DFT results

With HSE06-D3(BJ)//r2SCAN+rVV10, we obtain for the etch step (*O)2SiF2 + HCOOH(g) → (*O)SiF2(OCHO) + *OH (HCOOH breaking the Si-O back bond; once the site has reacted with 1 HF) on low-cristobalite SiO2(101) carrying 4.9 single silanol (≡Si–OH) sites per nm² (1.63 nm² cell) (remark: not checked against measurements) an adsorption energy before reaction (negative if bound) of -0.65 eV, a reaction energy (from the separated reactants to the product) of 0.13 eV and a reaction energy (from the separated reactants to the product, at the best site found) of -0.04 eV.